{"compound": "SrCu2O3", "space_group": "Pmmn", "system": "(100) surface, 6.0 Å film", "method": "MACE-MPA-0 (machine-learned potential)", "remark": "doubtful", "surface energy [J m⁻²]": 0.8}
{"compound": "(0001)-oriented Co₃Ir surface", "space_group": "P6₃/mmc", "system": "8.2 Å thick film", "method": "CHGNet 0.3.0 (machine-learned potential)", "surface energy [J m⁻²]": 1.4}
{"compound": "(001)-oriented SnHf₃O₈ surface", "space_group": "Immm", "system": "3.4 Å thick film", "method": "GGA-PBE", "remark": "doubtful: it includes the strain energy of another functional's geometry", "surface energy [J m⁻²]": 2.1}
{"compound": "(010)-oriented TaMo surface", "space_group": "Cmmm", "system": "13.8 Å thick film", "method": "GGA-PBEsol", "surface energy [J m⁻²]": 2.8}
{"compound": "(010)-oriented Al₃NPSb surface", "space_group": "Cm", "system": "5.4 Å thick film", "method": "GGA-PBEsol", "surface energy [J m⁻²]": 0.8}
{"compound": "(11-20)-oriented Al₂AsBi surface", "space_group": "P3m1", "system": "10.7 Å thick film", "method": "MACE-MPA-0 (machine-learned potential)", "surface energy [J m⁻²]": 0.3}
{"compound": "Sr2N", "space_group": "R-3m", "system": "(11-20) surface, 9.5 Å film", "method": "r²SCAN", "remark": "doubtful: it includes the strain energy of another functional's geometry", "surface energy [J m⁻²]": 0.7}
{"compound": "(111)-oriented L12 AlFe₃ surface", "system": "10.4 Å thick film", "method": "GGA-PBE", "remark": "doubtful: it includes the strain energy of another functional's geometry", "surface energy [J m⁻²]": 2.1}